Calculations on TlCrO2Cl2 [Pmm2, No. 25] (ferromagnetic) with r2SCAN+rVV10 yield a length of lattice vector a of 3.392 angstrom, a lattice parameter b of 3.951 angstrom, a unit-cell parameter c of 8.124 angstrom, a calculated density of 5.479 g/cc and a mean distance to the closest neighbouring atom of 2.197 angstrom.
With r2SCAN meta-GGA, we obtain for Zr2Co2Ni [Immm, No. 71] ((001) plane strained biaxially by +0.8%) a length of lattice vector a of 3.986 angstrom, a lattice parameter b of 5.073 angstrom, a unit-cell parameter c of 7.415 angstrom, a calculated density of 7.952 g/cc, a mean distance to the closest neighbouring atom of 2.422 angstrom and a d_min(Co–first shell) of 2.268 angstrom.